At the DFT (r2SCAN) level, the 193Ir Mössbauer spectrum of tetragonal B2 Ge1 Ir5 Zn2 (space group P4/mbm) shows an average isomer shift relative to Ir metal of -0.88 mm/s. At the DFT (r2SCAN) level, the 193Ir Mössbauer spectrum of tetragonal B2 Ga1 Ir5 Ti2 (space group P4/mbm) shows an average isomer shift relative to Ir metal of -0.12 mm/s. According to DFT (r2SCAN), the 193Ir Mössbauer spectrum of FeCoIr3 (space group R3m) has an average isomer shift relative to Ir metal of 0.49 mm/s. At the DFT (r2SCAN) level, the 193Ir Mössbauer spectrum of orthorhombic ordered Ba$_{0.5}$Sr$_{0.5}$Ir (space group Amm2) shows an average isomer shift relative to Ir metal of 2.59 mm/s.